Calculated properties

formula  space group  case  theory  computed band gap [eV]
Cs₂Pd₂PtSe₄  Fmmm  biaxial ε∥ = -1.5%, (010) plane  DFT-HSE06  1.87
Mg₂Cd₂ZnTe₅  R3m  -  DFT (LDA)  0.87
In3Ga2AlP6  C222  -  mBEEF  1.75
In4NAs3  Pmm2  on the lattice of In4NP3  DFT-PBEsol  0.00